Relaxed structures from a DFT study of S on Sb's site at the Sb core of the 30° Shockley partial in AlSb (F-43m)

They can include metastable forms and reference structures, such as a clean host or a free molecule. Learned potentials proposed many of the starting structures, and made any amorphous part.

The defect in the dipole's cell (Al288SSb287, charge +1), relaxed in r2SCAN:
576
Lattice="23.3494 -21.4254 1.0394 22.1577 21.4254 -0.9375 0 0 17.4789" pbc="T T T"
Sb 13.612 10.249 -0.4
Al 16.155 11.132 -0.262
Al 31.324 11.173 -0.33
Sb 18.722 6.668 -0.211
Sb 26.32 6.679 -0.179
Al 21.254 7.553 -0.176
Al 28.836 7.571 -0.238
Sb 21.226 10.23 -0.19
Sb 28.813 10.254 -0.242
Al 23.751 11.116 -0.185
Sb 16.184 13.814 -0.234
Al 18.723 14.7 -0.156
Al 26.268 14.68 -0.179
Al 18.788 3.993 -0.139
Al 26.391 4.002 -0.119
Sb 23.752 13.792 -0.146
Sb 18.796 17.377 -0.063
Sb 26.302 17.355 -0.094
Al 16.557 0.419 0.046
Al 24.004 0.436 0.039
Al 21.335 18.283 -0.036
Sb 14.081 -0.537 0.136
Al 14.014 -3.223 0.302
Al 29.269 -3.119 0.252
Sb 31.912 -7.562 0.421
Sb 34.466 -3.909 0.416
Al 11.669 -6.67 0.502
Al 34.445 -6.613 0.524
S 11.682 -4.198 0.497
Sb 9.161 -7.57 0.64
Al 6.641 -3.161 0.773
Al 37.028 -3.062 0.91
Sb 6.7 -0.473 0.936
Al 4.25 0.484 1.047
Sb 44.901 -0.461 1.167
Al 42.4 0.449 1.233
Sb 4.614 3.138 1.318
Sb 37.195 -0.401 1.367
Al 7.186 3.993 1.39
Sb 7.242 6.675 1.493
Al 37.577 4.086 1.616
Sb 37.616 6.752 1.655
Al 9.789 7.546 1.701
Sb 12.44 3.066 1.827
Sb 35.072 3.261 1.809
Al 32.586 7.621 1.802
Sb 32.565 10.288 1.832
Al 12.344 11.172 1.761
Sb 14.911 6.678 1.867
Sb 30.095 6.682 1.937
Sb 17.429 10.244 1.935
Sb 10.472 -0.714 1.98
Al 14.969 4.001 1.955
Al 30.16 4.003 2.003
Sb 22.526 6.668 2.016
Al 17.448 7.566 1.96
Al 25.048 7.553 2.006
Sb 25.014 10.226 1.995
Al 19.963 11.128 1.993
Al 27.532 11.108 1.952
Sb 19.978 13.806 2.032
Sb 27.517 13.78 1.987
Sb 32.741 -0.453 2.119
Sb 20.072 3.11 2.068
Sb 27.654 3.107 2.069
Al 22.598 3.995 2.08
Al 22.506 14.696 2.05
Sb 22.565 17.373 2.143
Al 25.088 18.281 2.119
Sb 25.302 -0.46 2.218
Al 20.236 0.443 2.241
Al 27.814 0.434 2.18
Sb 17.721 -0.451 2.294
Al 12.836 0.448 2.264
Sb 20.401 -18.296 2.396
Al 22.92 -17.39 2.358
Sb 22.991 -14.715 2.441
Al 22.991 -6.689 2.447
Sb 22.92 -4.016 2.373
Al 17.83 -3.12 2.373
Al 25.446 -3.13 2.379
Al 17.971 -13.805 2.505
Al 25.518 -13.825 2.451
Sb 17.977 -11.133 2.534
Sb 25.546 -11.148 2.482
Al 28.079 -10.263 2.529
Al 20.494 -10.25 2.483
Sb 20.469 -7.576 2.465
Sb 28.072 -7.585 2.5
Sb 15.302 -4.046 2.481
Sb 30.564 -4.012 2.479
Al 10.462 -3.332 2.523
Al 33.092 -3.077 2.532
Al 12.913 -10.244 2.645
Al 15.425 -6.717 2.55
Al 30.605 -6.689 2.581
Al 35.055 0.721 2.619
Sb 33.166 -11.183 2.689
Sb 35.717 -7.555 2.741
Sb 12.896 -7.549 2.679
Al 7.866 -6.771 2.847
Sb 7.936 -4.11 2.869
Al 38.266 -6.698 2.98
Al 8.168 0.421 3.009
Sb 38.328 -4.019 3.071
Al 40.891 -3.14 3.171
Sb 3.082 -0.463 3.238
Al 0.587 0.459 3.302
Sb 41.152 -0.47 3.4
Al 38.654 0.405 3.503
Sb 8.515 3.054 3.555
Sb 38.801 3.108 3.75
Al 36.356 7.637 3.85
Al 11.081 3.908 3.947
Sb 11.076 6.611 3.916
Al 33.868 4.181 4.004
Sb 33.826 6.824 3.994
Al 13.611 7.553 4.029
Sb 13.613 10.248 3.971
Al 31.303 11.13 4.041
Al 28.831 7.56 4.128
Sb 28.794 10.233 4.127
Al 16.153 11.138 4.109
Sb 16.175 13.822 4.14
Sb 16.257 3.115 4.181
Sb 31.426 3.108 4.174
Al 18.795 4.003 4.236
Al 26.386 3.993 4.247
Sb 18.726 6.676 4.16
Sb 26.317 6.667 4.188
Al 21.258 7.56 4.195
Sb 21.233 10.236 4.178
Al 23.759 11.124 4.184
Sb 23.769 13.802 4.221
Al 18.715 14.702 4.22
Al 26.289 14.694 4.19
Al 31.521 0.41 4.328
Sb 23.872 3.104 4.274
Sb 18.777 17.379 4.321
Sb 26.372 17.374 4.257
Al 21.313 18.282 4.342
Sb 21.53 -0.456 4.414
Sb 29.019 -0.462 4.41
Al 24.038 0.434 4.394
Sb 24.166 -18.289 4.537
Al 21.634 -3.127 4.538
Al 16.411 0.456 4.452
Al 19.145 -17.397 4.597
Al 26.703 -17.387 4.551
Sb 26.78 -14.712 4.64
Al 21.729 -13.823 4.634
Sb 24.256 -7.581 4.641
Al 19.205 -6.688 4.647
Sb 19.109 -4.017 4.562
Sb 26.726 -4.025 4.587
Al 29.254 -3.124 4.629
Sb 13.881 -0.468 4.574
Sb 19.211 -14.717 4.674
Al 29.321 -13.831 4.706
Sb 21.748 -11.145 4.666
Sb 29.36 -11.147 4.727
Al 16.715 -10.255 4.727
Al 24.274 -10.256 4.662
Sb 16.693 -7.585 4.722
Al 26.787 -6.699 4.669
Al 14.099 -3.134 4.688
Sb 14.195 -11.12 4.805
Al 31.9 -10.253 4.848
Sb 31.917 -7.558 4.79
Sb 11.601 -4.018 4.846
Sb 34.485 -3.906 4.781
Al 11.62 -6.709 4.889
Al 34.452 -6.611 4.89
Sb 9.126 -7.626 5.014
Al 6.746 -3.16 5.127
Sb 6.979 -0.48 5.249
Al 35.116 0.721 5.232
Al 37.07 -3.095 5.26
Al 4.444 0.454 5.375
Sb 44.821 -0.461 5.563
Al 42.322 0.453 5.641
Sb 37.432 -0.467 5.717
Sb 4.644 3.124 5.677
Al 7.201 3.993 5.736
Sb 7.252 6.677 5.847
Al 37.601 4.096 5.95
Sb 37.619 6.762 6.016
Sb 35.115 3.239 6.132
Al 9.796 7.548 6.062
Al 12.345 11.176 6.13
Sb 12.404 3.052 6.221
Sb 14.901 6.668 6.243
Al 32.576 7.623 6.208
Sb 32.563 10.283 6.216
Al 14.95 3.987 6.334
Al 30.146 4.002 6.341
Sb 30.085 6.679 6.307
Al 17.442 7.562 6.33
Sb 17.429 10.241 6.302
Al 27.527 11.102 6.324
Sb 20.084 3.116 6.436
Sb 27.642 3.103 6.439
Al 22.606 3.998 6.45
Sb 22.529 6.67 6.385
Al 25.05 7.551 6.373
Sb 25.01 10.224 6.365
Al 19.965 11.126 6.36
Sb 19.985 13.803 6.396
Sb 27.514 13.774 6.363
Al 22.513 14.698 6.414
Sb 32.961 -0.391 6.471
Sb 22.586 17.374 6.496
Al 25.113 18.286 6.466
Sb 17.762 -0.453 6.596
Sb 25.266 -0.466 6.609
Al 20.263 0.449 6.577
Al 27.768 0.43 6.581
Al 22.907 -17.388 6.732
Sb 22.905 -4.017 6.741
Al 25.433 -3.135 6.749
Sb 20.383 -18.293 6.77
Sb 22.984 -14.712 6.813
Al 25.511 -13.815 6.822
Sb 20.462 -7.572 6.838
Al 22.984 -6.69 6.819
Sb 15.377 -4.039 6.846
Sb 30.587 -3.989 6.844
Al 17.876 -3.123 6.757
Al 12.666 0.438 6.814
Al 17.974 -13.801 6.872
Sb 17.972 -11.13 6.906
Sb 25.545 -11.139 6.851
Al 28.081 -10.255 6.9
Al 20.49 -10.246 6.854
Sb 28.081 -7.574 6.868
Al 15.425 -6.712 6.908
Al 30.617 -6.672 6.948
Al 33.121 -3.041 6.889
Al 12.929 -10.292 7.012
Sb 12.924 -7.63 7.012
Sb 33.169 -11.181 7.056
Sb 35.714 -7.552 7.113
Al 7.863 -6.777 7.223
Al 10.367 -3.275 7.178
Sb 7.87 -4.116 7.312
Al 38.261 -6.692 7.362
Sb 38.311 -4.011 7.469
Sb 3.13 -0.455 7.53
Al 40.872 -3.128 7.556
Al 0.628 0.459 7.617
Al 8.005 0.49 7.563
Sb 10.372 -0.662 7.811
Sb 41.056 -0.45 7.823
Al 38.55 0.487 7.964
Sb 8.466 3.115 7.952
Sb 38.78 3.166 8.135
Al 36.358 7.618 8.228
Al 11.056 3.934 8.325
Al 33.866 4.054 8.348
Sb 11.067 6.63 8.289
Sb 13.614 10.254 8.34
Sb 33.851 6.727 8.354
Al 13.607 7.561 8.399
Al 31.289 11.131 8.41
Sb 16.28 3.119 8.546
Sb 31.389 3.131 8.533
Sb 18.733 6.687 8.529
Al 28.823 7.547 8.501
Sb 21.231 10.239 8.549
Sb 28.787 10.22 8.498
Al 16.158 11.136 8.477
Sb 16.187 13.817 8.505
Al 31.605 0.468 8.615
Sb 23.87 3.103 8.648
Al 18.806 4.017 8.601
Al 26.385 3.992 8.621
Sb 26.308 6.664 8.561
Al 21.263 7.565 8.564
Al 23.755 11.122 8.555
Sb 23.757 13.798 8.594
Al 18.727 14.703 8.584
Al 26.273 14.685 8.56
Sb 26.311 17.361 8.645
Sb 29.095 -0.454 8.744
Sb 18.807 17.379 8.677
Al 21.35 18.283 8.706
Sb 21.488 -0.453 8.798
Al 24.001 0.432 8.779
Al 16.578 0.465 8.787
Sb 24.177 -18.29 8.896
Al 26.712 -17.388 8.905
Al 21.643 -3.124 8.921
Sb 14.123 -0.483 8.877
Al 19.143 -17.389 8.976
Sb 19.207 -14.71 9.047
Sb 26.785 -14.712 8.998
Al 21.726 -13.818 9.007
Sb 21.748 -11.141 9.036
Al 24.274 -10.253 9.034
Sb 24.26 -7.577 9.01
Al 19.195 -6.688 9.024
Al 26.791 -6.693 9.037
Sb 19.128 -4.014 8.956
Sb 26.729 -4.018 8.953
Al 14.138 -3.163 9.041
Al 29.262 -3.121 8.991
Al 29.327 -13.838 9.067
Sb 29.361 -11.153 9.093
Al 16.705 -10.256 9.101
Sb 16.679 -7.582 9.093
Sb 14.187 -11.136 9.198
Al 31.899 -10.256 9.216
Sb 31.912 -7.561 9.16
Al 11.677 -6.863 9.241
Sb 11.709 -4.231 9.249
Sb 34.466 -3.907 9.155
Al 34.445 -6.612 9.263
Sb 9.134 -7.638 9.381
Al 6.65 -3.146 9.514
Al 37.028 -3.061 9.65
Sb 6.7 -0.456 9.675
Al 4.25 0.487 9.786
Sb 44.905 -0.46 9.907
Al 42.403 0.45 9.973
Sb 37.195 -0.399 10.106
Sb 4.609 3.143 10.058
Al 7.174 4.015 10.13
Sb 7.238 6.692 10.233
Al 37.574 4.093 10.36
Sb 37.61 6.76 10.406
Al 9.789 7.551 10.441
Al 32.583 7.612 10.543
Al 12.345 11.175 10.501
Sb 12.443 3.08 10.564
Sb 35.07 3.263 10.55
Sb 14.914 6.688 10.608
Sb 32.565 10.274 10.569
Sb 10.441 -0.668 10.74
Al 14.972 4.012 10.691
Al 30.158 3.996 10.743
Sb 30.092 6.673 10.677
Al 17.452 7.573 10.7
Al 25.048 7.552 10.747
Sb 25.012 10.226 10.735
Sb 17.433 10.25 10.676
Al 19.967 11.133 10.733
Al 27.528 11.107 10.69
Sb 27.52 13.78 10.726
Sb 20.077 3.115 10.808
Sb 27.651 3.103 10.809
Al 22.601 3.998 10.821
Sb 22.526 6.67 10.757
Sb 19.983 13.81 10.772
Al 22.511 14.7 10.79
Sb 32.741 -0.452 10.859
Al 27.812 0.43 10.92
Sb 22.584 17.376 10.889
Al 25.112 18.28 10.87
Sb 25.3 -0.462 10.959
Sb 17.732 -0.449 11.03
Al 20.241 0.448 10.982
Al 12.823 0.457 10.988
Sb 20.401 -18.295 11.134
Al 22.921 -17.39 11.096
Sb 22.915 -4.016 11.119
Al 17.876 -3.12 11.143
Al 25.442 -3.133 11.122
Sb 22.99 -14.714 11.179
Al 17.968 -13.802 11.248
Al 25.518 -13.824 11.19
Sb 25.545 -11.147 11.22
Al 20.489 -10.247 11.225
Sb 20.466 -7.573 11.206
Sb 28.071 -7.585 11.238
Al 22.988 -6.689 11.188
Sb 15.375 -4.034 11.236
Sb 30.561 -4.012 11.217
Sb 17.971 -11.131 11.276
Al 28.079 -10.264 11.268
Al 15.419 -6.708 11.288
Al 30.604 -6.689 11.32
Al 33.09 -3.076 11.271
Sb 33.167 -11.178 11.429
Al 12.929 -10.289 11.415
Sb 12.92 -7.624 11.447
Al 10.398 -3.277 11.384
Al 35.055 0.722 11.359
Sb 35.718 -7.553 11.48
Al 7.87 -6.765 11.576
Sb 7.895 -4.101 11.645
Al 38.268 -6.697 11.719
Al 8.168 0.462 11.74
Sb 38.33 -4.017 11.808
Al 40.895 -3.14 11.908
Sb 3.087 -0.462 11.981
Al 0.591 0.458 12.043
Sb 41.153 -0.47 12.138
Al 38.655 0.405 12.242
Sb 8.501 3.084 12.297
Sb 38.802 3.108 12.49
Al 36.356 7.638 12.613
Al 11.075 3.914 12.679
Al 33.868 4.182 12.746
Sb 11.076 6.616 12.656
Sb 33.826 6.824 12.738
Sb 13.613 10.25 12.712
Al 13.611 7.555 12.769
Al 16.153 11.139 12.85
Al 31.303 11.129 12.771
Sb 16.256 3.115 12.917
Sb 31.426 3.108 12.916
Sb 18.725 6.676 12.9
Sb 26.317 6.667 12.928
Al 21.257 7.561 12.935
Al 28.831 7.56 12.866
Sb 21.233 10.237 12.919
Sb 28.794 10.233 12.864
Al 23.76 11.125 12.925
Sb 16.175 13.823 12.88
Al 26.292 14.695 12.927
Sb 23.873 3.104 13.015
Al 18.794 4.003 12.974
Al 26.386 3.993 12.988
Sb 23.771 13.803 12.963
Al 18.716 14.702 12.959
Sb 26.387 17.375 13.028
Al 24.039 0.434 13.136
Al 31.521 0.41 13.069
Sb 18.779 17.378 13.059
Al 21.315 18.282 13.08
Sb 21.532 -0.456 13.156
Sb 29.019 -0.462 13.151
Al 16.411 0.453 13.179
Sb 24.166 -18.29 13.277
Al 19.146 -17.398 13.336
Al 26.701 -17.385 13.291
Sb 19.12 -4.018 13.339
Sb 26.726 -4.025 13.327
Al 21.642 -3.127 13.298
Sb 13.881 -0.472 13.294
Sb 19.212 -14.717 13.413
Sb 26.78 -14.71 13.379
Al 21.73 -13.823 13.373
Sb 21.749 -11.145 13.404
Al 24.274 -10.257 13.402
Sb 24.257 -7.581 13.381
Al 19.207 -6.69 13.394
Al 26.788 -6.7 13.409
Al 14.099 -3.139 13.405
Al 29.254 -3.125 13.369
Al 29.32 -13.828 13.45
Sb 29.36 -11.145 13.468
Al 16.714 -10.253 13.474
Sb 16.694 -7.583 13.458
Sb 31.917 -7.557 13.529
Sb 34.485 -3.905 13.519
Sb 14.196 -11.12 13.591
Al 31.9 -10.252 13.588
Al 11.619 -6.704 13.608
Al 34.452 -6.611 13.629
Sb 9.128 -7.627 13.745
Sb 11.601 -4.012 13.682
Al 6.765 -3.16 13.893
Al 37.07 -3.096 13.997
Sb 6.983 -0.478 13.979
Al 35.116 0.72 13.973
Al 4.448 0.453 14.119
Sb 44.823 -0.461 14.303
Al 42.323 0.451 14.38
Sb 4.643 3.124 14.418
Sb 37.432 -0.469 14.455
Al 7.199 3.994 14.484
Sb 7.251 6.676 14.594
Al 37.604 4.089 14.694
Sb 37.625 6.754 14.766
Al 9.795 7.548 14.804
Sb 35.116 3.238 14.873
Al 32.58 7.632 14.949
Al 12.344 11.176 14.87
Sb 12.396 3.042 14.957
Sb 14.898 6.659 14.983
Sb 30.089 6.687 15.048
Sb 17.426 10.235 15.043
Sb 32.563 10.296 14.953
Al 14.944 3.975 15.07
Al 30.149 4.008 15.082
Sb 22.528 6.668 15.125
Al 17.438 7.555 15.07
Al 25.051 7.551 15.113
Sb 25.013 10.224 15.106
Al 19.962 11.122 15.101
Al 27.531 11.103 15.062
Sb 19.982 13.8 15.137
Sb 27.511 13.773 15.103
Sb 32.962 -0.391 15.212
Sb 20.079 3.111 15.176
Sb 27.645 3.108 15.179
Al 22.603 3.996 15.19
Al 22.51 14.696 15.153
Sb 22.577 17.373 15.24
Al 25.1 18.285 15.211
Sb 17.754 -0.459 15.33
Al 20.26 0.444 15.316
Al 27.771 0.434 15.322
Sb 25.27 -0.464 15.35
Sb 20.385 -18.294 15.509
Al 22.908 -17.389 15.471
Sb 22.917 -4.018 15.491
Al 17.848 -3.123 15.519
Al 25.442 -3.133 15.493
Al 12.67 0.426 15.529
Sb 22.986 -14.713 15.552
Al 17.978 -13.802 15.613
Al 25.513 -13.816 15.563
Sb 17.978 -11.131 15.647
Sb 25.547 -11.14 15.59
Al 28.082 -10.255 15.642
Al 20.495 -10.249 15.596
Sb 20.468 -7.575 15.58
Sb 28.082 -7.575 15.608
Al 15.432 -6.714 15.644
Al 22.989 -6.691 15.561
Sb 15.322 -4.046 15.6
Sb 30.589 -3.989 15.583
Al 33.123 -3.042 15.628
Al 30.618 -6.672 15.688
Sb 33.168 -11.181 15.796
Al 12.914 -10.243 15.783
Sb 12.902 -7.55 15.78
Sb 35.713 -7.553 15.853
Al 7.859 -6.785 15.949
Al 38.26 -6.693 16.101
Sb 7.926 -4.128 16.091
Al 10.454 -3.338 16.05
Sb 38.309 -4.012 16.207
Al 40.869 -3.13 16.293
Sb 3.129 -0.456 16.272
Al 8.009 0.449 16.297
Al 0.628 0.459 16.358
Sb 10.396 -0.705 16.558
Sb 41.057 -0.453 16.562
Al 38.551 0.48 16.703
Sb 8.475 3.082 16.688
Sb 38.784 3.156 16.875
Sb 11.066 6.622 17.029
Al 36.358 7.623 16.967
Al 11.056 3.924 17.065
Al 33.867 4.057 17.087
Sb 33.852 6.731 17.093
Al 13.605 7.555 17.139
Sb 16.256 3.082 17.286
Sb 31.391 3.134 17.273
Al 31.607 0.47 17.354
Sb 23.874 3.108 17.387
Sb 21.488 -0.452 17.537
Sb 29.098 -0.452 17.484
Sb 24.177 -18.29 17.637
Al 26.713 -17.39 17.646
Al 19.145 -17.392 17.715
Sb 26.785 -14.714 17.74
Al 21.73 -13.821 17.746
Sb 19.122 -4.017 17.696
Sb 26.738 -4.017 17.694
Al 21.642 -3.122 17.661
Sb 19.212 -14.713 17.786
Al 29.328 -13.841 17.813
Sb 29.361 -11.155 17.836
Sb 21.754 -11.144 17.775
Al 16.711 -10.257 17.84
Al 24.278 -10.255 17.774
Sb 16.681 -7.582 17.831
Sb 24.265 -7.579 17.751
Al 19.199 -6.691 17.763
Al 26.795 -6.693 17.778
Sb 14.189 -11.124 17.938
Al 31.899 -10.257 17.956
